Formula, Symmetry, System, Method, Remark, Result, lab value
Na2OsSbO6, "R32, no. 155", -, r²SCAN+rVV10, -, theoretical density 6.79 g cm⁻³; energy relative to competing phases 52 meV/atom; E_coh 4.68 eV atom⁻¹, -
Ba3P4O13, P1, -, r2SCAN, -, theoretical density 3.90 g cm⁻³; energy relative to competing phases 35 meV/atom; E_coh 5.69 eV atom⁻¹, Ba3P4O13 (phase not stated): density = 4.1 g/cm³ (Eu-doped)
KPbBi, "Pnma, no. 62", -, r²SCAN+rVV10, -, modulus of elasticity in shear 6 GPa; modulus of elasticity in tension 17 GPa, -
Mn2CrO6, "P21/c, no. 14", -, r²SCAN+U, -, theoretical density 5.10 g cm⁻³, -
Ag2Hg3S4, Pban, -, HSE06, -, theoretical band-gap energy 2.39 eV, -
Mn2(SO4)3, P-1, -, r²SCAN+U, -, theoretical smallest direct gap 1.17 eV, -
L12 FePt3, Pm-3m, "double counting: fixed, kelvin: 600", "PBEsol+DMFT at 600 K with a fixed double counting, paramagnetic", -, "Eg (DMFT, paramagnetic) 0.0 eV; largest long-time local moment (z component, paramagnetic DMFT) 2.9 μ_B; largest instantaneous local magnetic moment along one axis from DMFT 3.07 μ_B", -
LuGaO3, "Pnma, no. 62", -, r2SCAN, -, theoretical band-gap energy 3.33 eV, -
Zn4GaAsS4, "I-4, no. 82", -, r2SCAN, -, bulk modulus B 72 GPa, -
A15 V3Sb, Pm-3n, -, r2SCAN, -, bulk modulus B 188 GPa, -
Ni2PtO4, "Cmmm, no. 65", -, r²SCAN+U, -, energetic preference for ferromagnetism over the lowest-lying alternative ordering -84 meV per magnetic atom, -
KAl(SO4)2, "P-3, no. 147", -, HSE06, -, theoretical smallest direct gap 8.07 eV; theoretical density 2.68 g cm⁻³, KAl(SO4)2 (P321): density = 2.75 g/cm³
AlCr3S6, Imm2, -, r2SCAN, the magnetic order is undecided, total magnetic moment per atom 0.30 μ_B/atom, -
Na2Li2TeO5, "C2/m, no. 12", -, r²SCAN+rVV10, -, ΔEf -1.81 eV atom⁻¹, -
AgBiS2, "C2, no. 5", -, r²SCAN+D4, -, theoretical density 6.84 g cm⁻³, "AgBiS2 (phase not stated): density = 7.02 g/cm³ (300 K, X-ray density)"
TbCd3, "P63/mmc, no. 194", -, r2SCAN, -, theoretical density 8.88 g cm⁻³; energy relative to competing phases -23 meV/atom; N(EF) 0.48 per eV per atom, -
NiCr(BO3)2, "R-3, no. 148", -, r²SCAN+U, -, modulus of elasticity in shear 100 GPa; modulus of elasticity in tension 255 GPa, -
AgF2, "Pa-3, no. 205", -, PBE, -, total magnetic moment per atom 0.33 μ_B/atom, -
Mn3Co4AlC, "Pmmm, no. 47", -, r2SCAN, -, average volume per atom 11.2 Å³/atom, -
double perovskite Ba2NdNbO6, -, -, r2SCAN, -, ΔEf -3.31 eV atom⁻¹, -
EuPtSi2, Cmcm, -, r2SCAN, -, maximum on-site magnetic moment 6.72 μ_B; spontaneous magnetization 0.00 T; magnitude of the spin polarisation of the Fermi-level density of states 0.0 %; energetic preference for ferromagnetism over the lowest-lying alternative ordering -19 meV per magnetic atom, -
Pa4Ge9Si3, "P4/mmm, no. 123", -, r2SCAN, -, total magnetic moment per atom 0.00 μ_B/atom, -
Fe7O10, "C2/m, no. 12", -, r²SCAN+U, -, theoretical density 4.84 g cm⁻³, -
NdZn2Ga2, "I4/mmm, no. 139", -, r2SCAN, -, theoretical density 7.33 g cm⁻³; energy relative to competing phases 44 meV/atom; N(EF) 0.28 per eV per atom, -
LiGaGe, "P63mc, no. 186", -, r²SCAN+rVV10, -, theoretical density 4.90 g cm⁻³; energy relative to competing phases 5 meV/atom; E_coh 3.22 eV atom⁻¹; N(EF) 0.01 per eV per atom, "density = 4.84 g/cm³ (hexagonal, from lattice constants)"
full-Heusler Co2CrAl, -, -, r2SCAN, -, average volume per atom 11.4 Å³/atom, -
KTl3CuCl5, "P-4m2, no. 115", -, r²SCAN+rVV10, -, ΔEf -1.30 eV atom⁻¹, -
ZrNb4, "P4/nmm, no. 129", -, r²SCAN+rVV10, -, average volume per atom 18.9 Å³/atom, -
NaOH, "R-3, no. 148", -, PBE, -, theoretical density 1.55 g cm⁻³; energy relative to competing phases 42 meV/atom; E_coh 3.44 eV atom⁻¹, "NaOH (Cmcm): density = 2.03 g/cm³, cohesive energy = 999.75 kJ/mol (enthalpy of atomisation at 298.15 K)"
HfMnPt2, "Fm-3m, no. 225", -, r2SCAN, -, theoretical density 15.43 g cm⁻³; energy relative to competing phases 73 meV/atom; E_coh 6.16 eV atom⁻¹; N(EF) 0.51 per eV per atom, -
Co3Ni, "Fm-3m, no. 225", "double counting: fixed, kelvin: 600", PBEsol+DMFT at 600 K with a fixed double counting, -, "DMFT magnetic-ion character of the band-edge states (lesser of the two edge values, 0 if there is no gap or a broad band defines it) 0.0 %; site-averaged persistent magnetic moment μ_Co in DMFT 1.2 μ_B", -
La3MnN5, "I4/mcm, no. 140", -, PBE, -, ΔEf -1.05 eV atom⁻¹, -